* RhSiTe (P2_1/c, #14): r2SCAN meta-GGA nearest-neighbour bond length d(Rh–Si) 2.37 Å, nearest-neighbour bond length d(Si–Te) 2.66 Å